We ran r2SCAN+D4 on Li2CsI3 (P-4m2) (at 4 GPa) (remark: without LO-TO splitting) and found that its top optical phonon is 399 cm⁻¹.
We ran PBEsol on MnFe2Pt3 (P4/mmm) (remark: not the ground state) and found that its energy of formation is -0.10 eV per atom.